Computed values

DFT (r2SCAN) gives CuNbO3 in P21/c, #14 a vibrational free energy (50 K) of 59 meV/atom, a vibrational free energy (100 K) of 56 meV/atom, a vibrational free energy (200 K) of 45 meV/atom, a vibrational free energy (298 K) of 25 meV/atom, a vibrational free energy (600 K) of -73 meV/atom and a vibrational free energy (1000 K) of -260 meV/atom.
r2SCAN+rVV10 gives Zn2Sn2As3P in C2 a vibrational free energy (50 K) of 32 meV/atom, a vibrational free energy (100 K) of 27 meV/atom, a vibrational free energy (200 K) of 8 meV/atom, a vibrational free energy (298 K) of -23 meV/atom, a vibrational free energy (600 K) of -159 meV/atom and a vibrational free energy (1000 K) of -398 meV/atom.
DFT (r2SCAN) predicts that CaIn in I4/mmm, #139 has a vibrational free energy (50 K) of 21 meV/atom, a vibrational free energy (100 K) of 14 meV/atom, a vibrational free energy (200 K) of -12 meV/atom, a vibrational free energy (298 K) of -51 meV/atom, a vibrational free energy (600 K) of -212 meV/atom and a vibrational free energy (1000 K) of -486 meV/atom.
r2SCAN+rVV10 predicts that YPSe2S2 in P-1 has a vibrational free energy (50 K) of 40 meV/atom, a vibrational free energy (100 K) of 36 meV/atom, a vibrational free energy (200 K) of 18 meV/atom, a vibrational free energy (298 K) of -10 meV/atom, a vibrational free energy (600 K) of -136 meV/atom and a vibrational free energy (1000 K) of -361 meV/atom.
r2SCAN+rVV10 gives PdH2S4O14 in P21/c, #14 a vibrational free energy (50 K) of 116 meV/atom, a vibrational free energy (100 K) of 114 meV/atom, a vibrational free energy (200 K) of 106 meV/atom, a vibrational free energy (298 K) of 91 meV/atom, a vibrational free energy (600 K) of 19 meV/atom and a vibrational free energy (1000 K) of -125 meV/atom.
DFT (r2SCAN) gives LaRhAs in I41md, #109 a vibrational free energy (50 K) of 22 meV/atom, a vibrational free energy (100 K) of 16 meV/atom, a vibrational free energy (200 K) of -9 meV/atom, a vibrational free energy (298 K) of -47 meV/atom, a vibrational free energy (600 K) of -204 meV/atom and a vibrational free energy (1000 K) of -473 meV/atom.
r2SCAN+U gives BaMn2O4 in P21/m, #11 a vibrational free energy (50 K) of 60 meV/atom, a vibrational free energy (100 K) of 58 meV/atom, a vibrational free energy (200 K) of 48 meV/atom, a vibrational free energy (298 K) of 30 meV/atom, a vibrational free energy (600 K) of -64 meV/atom and a vibrational free energy (1000 K) of -243 meV/atom.
DFT (r2SCAN) gives W7Mo in Im-3m a vibrational free energy (50 K) of 31 meV/atom, a vibrational free energy (100 K) of 28 meV/atom, a vibrational free energy (200 K) of 11 meV/atom, a vibrational free energy (298 K) of -17 meV/atom, a vibrational free energy (600 K) of -146 meV/atom and a vibrational free energy (1000 K) of -376 meV/atom.